At the binary-encounter-Bethe (BEB) theory on Hartree-Fock orbitals with an ωB97M-V threshold level, gaseous GaMe3(OH2) (name: aquatrimethylgallium) (remark: not checked against measurements) shows a total electron ionization cross section at 70 eV of 14.6 Å², a total electron ionization cross section at 100 eV of 14.3 Å², a total electron ionization cross section at 200 eV of 11.5 Å², a total electron ionization cross section at 500 eV of 6.95 Å² and a total electron ionization cross section at 1000 eV of 4.31 Å².

According to binary-encounter-Bethe (BEB) theory on Hartree-Fock orbitals with an ωB97M-V threshold, gaseous Mo(PF3)3 (name: tris(trifluorophosphine)molybdenum) (remark: not checked against measurements; Hartree-Fock's electronic state may differ from DFT's) has a total electron ionization cross section at 70 eV of 19.4 Å², a total electron ionization cross section at 100 eV of 20.3 Å², a total electron ionization cross section at 200 eV of 18.1 Å², a total electron ionization cross section at 500 eV of 11.8 Å² and a total electron ionization cross section at 1000 eV of 7.43 Å².

At the binary-encounter-Bethe (BEB) theory on Hartree-Fock orbitals with an ωB97M-V threshold level, gaseous ZnF (name: zinc monofluoride) (remark: not checked against measurements) shows a total electron ionization cross section at 70 eV of 3.76 Å², a total electron ionization cross section at 100 eV of 3.91 Å², a total electron ionization cross section at 200 eV of 3.60 Å², a total electron ionization cross section at 500 eV of 2.52 Å² and a total electron ionization cross section at 1000 eV of 1.68 Å².

According to binary-encounter-Bethe (BEB) theory on Hartree-Fock orbitals with an ωB97M-V threshold, gaseous SiH3 (name: silyl radical) (remark: not checked against measurements) has a total electron ionization cross section at 70 eV of 4.79 Å², a total electron ionization cross section at 100 eV of 4.38 Å², a total electron ionization cross section at 200 eV of 3.18 Å², a total electron ionization cross section at 500 eV of 1.74 Å² and a total electron ionization cross section at 1000 eV of 1.02 Å².

At the binary-encounter-Bethe (BEB) theory on Hartree-Fock orbitals with an ωB97M-V threshold level, gaseous InMe2(SiH3) (name: dimethyl(silyl)indium) (remark: not checked against measurements) shows a total electron ionization cross section at 70 eV of 14.7 Å², a total electron ionization cross section at 100 eV of 14.1 Å², a total electron ionization cross section at 200 eV of 11.0 Å², a total electron ionization cross section at 500 eV of 6.45 Å² and a total electron ionization cross section at 1000 eV of 3.92 Å².

At the binary-encounter-Bethe (BEB) theory on Hartree-Fock orbitals with an ωB97M-V threshold level, gaseous GaCl3(PMe3) (name: trichloro(trimethylphosphine)gallium) (remark: not checked against measurements) shows a total electron ionization cross section at 70 eV of 23.1 Å², a total electron ionization cross section at 100 eV of 22.4 Å², a total electron ionization cross section at 200 eV of 17.6 Å², a total electron ionization cross section at 500 eV of 10.4 Å² and a total electron ionization cross section at 1000 eV of 6.33 Å².

According to binary-encounter-Bethe (BEB) theory on Hartree-Fock orbitals with an ωB97M-V threshold, gaseous RhOBr (name: bromooxorhodium) (remark: not checked against measurements; its ionization threshold is unsure; Hartree-Fock's electronic state may differ from DFT's) has a total electron ionization cross section at 70 eV of 9.82 Å², a total electron ionization cross section at 100 eV of 9.64 Å², a total electron ionization cross section at 200 eV of 7.85 Å², a total electron ionization cross section at 500 eV of 4.74 Å² and a total electron ionization cross section at 1000 eV of 2.91 Å².

According to binary-encounter-Bethe (BEB) theory on Hartree-Fock orbitals with an ωB97M-V threshold, gaseous CHFBr (name: bromofluoromethyl radical) (remark: not checked against measurements) has a total electron ionization cross section at 70 eV of 6.68 Å², a total electron ionization cross section at 100 eV of 6.59 Å², a total electron ionization cross section at 200 eV of 5.34 Å², a total electron ionization cross section at 500 eV of 3.20 Å² and a total electron ionization cross section at 1000 eV of 1.96 Å².

According to binary-encounter-Bethe (BEB) theory on Hartree-Fock orbitals with an ωB97M-V threshold, gaseous HfCl3(OPh) (name: trichloro(phenoxo)hafnium) (remark: not checked against measurements; Hartree-Fock's electronic state may differ from DFT's) has a total electron ionization cross section at 70 eV of 25.1 Å², a total electron ionization cross section at 100 eV of 24.6 Å², a total electron ionization cross section at 200 eV of 19.6 Å², a total electron ionization cross section at 500 eV of 11.6 Å² and a total electron ionization cross section at 1000 eV of 7.01 Å².

According to binary-encounter-Bethe (BEB) theory on Hartree-Fock orbitals with an ωB97M-V threshold, gaseous Si(CH2Ph)Cl3 (name: (benzyl)trichlorosilane) (remark: not checked against measurements) has a total electron ionization cross section at 70 eV of 25.8 Å², a total electron ionization cross section at 100 eV of 25.0 Å², a total electron ionization cross section at 200 eV of 19.7 Å², a total electron ionization cross section at 500 eV of 11.4 Å² and a total electron ionization cross section at 1000 eV of 6.89 Å².

According to binary-encounter-Bethe (BEB) theory on Hartree-Fock orbitals with an ωB97M-V threshold, gaseous SiMe(OSiH3) (name: methyl(siloxo)silicon) (remark: not checked against measurements) has a total electron ionization cross section at 70 eV of 11.5 Å², a total electron ionization cross section at 100 eV of 11.0 Å², a total electron ionization cross section at 200 eV of 8.54 Å², a total electron ionization cross section at 500 eV of 4.92 Å² and a total electron ionization cross section at 1000 eV of 2.95 Å².

According to binary-encounter-Bethe (BEB) theory on Hartree-Fock orbitals with an ωB97M-V threshold, gaseous BMeF (name: fluoro(methyl)boron) (remark: not checked against measurements) has a total electron ionization cross section at 70 eV of 5.54 Å², a total electron ionization cross section at 100 eV of 5.53 Å², a total electron ionization cross section at 200 eV of 4.57 Å², a total electron ionization cross section at 500 eV of 2.78 Å² and a total electron ionization cross section at 1000 eV of 1.72 Å².

According to binary-encounter-Bethe (BEB) theory on Hartree-Fock orbitals with an ωB97M-V threshold, gaseous LiCl (name: lithium chloride) (remark: not checked against measurements) has a total electron ionization cross section at 70 eV of 6.08 Å², a total electron ionization cross section at 100 eV of 5.58 Å², a total electron ionization cross section at 200 eV of 4.10 Å², a total electron ionization cross section at 500 eV of 2.28 Å² and a total electron ionization cross section at 1000 eV of 1.35 Å².

At the binary-encounter-Bethe (BEB) theory on Hartree-Fock orbitals with an ωB97M-V threshold level, gaseous TaCl4(NHtBu) (name: (tert-butylamido)tetrachlorotantalum) (remark: not checked against measurements; Hartree-Fock's electronic state may differ from DFT's) shows a total electron ionization cross section at 70 eV of 27.5 Å², a total electron ionization cross section at 100 eV of 26.8 Å², a total electron ionization cross section at 200 eV of 21.3 Å², a total electron ionization cross section at 500 eV of 12.4 Å² and a total electron ionization cross section at 1000 eV of 7.52 Å².

According to binary-encounter-Bethe (BEB) theory on Hartree-Fock orbitals with an ωB97M-V threshold, gaseous B(NH2) (name: amidoboron) (remark: not checked against measurements) has a total electron ionization cross section at 70 eV of 4.62 Å², a total electron ionization cross section at 100 eV of 4.44 Å², a total electron ionization cross section at 200 eV of 3.46 Å², a total electron ionization cross section at 500 eV of 2.02 Å² and a total electron ionization cross section at 1000 eV of 1.22 Å².

According to binary-encounter-Bethe (BEB) theory on Hartree-Fock orbitals with an ωB97M-V threshold, gaseous GeBr2I (name: dibromoiodogermyl radical) (remark: not checked against measurements) has a total electron ionization cross section at 70 eV of 15.7 Å², a total electron ionization cross section at 100 eV of 14.5 Å², a total electron ionization cross section at 200 eV of 10.7 Å², a total electron ionization cross section at 500 eV of 5.88 Å² and a total electron ionization cross section at 1000 eV of 3.47 Å².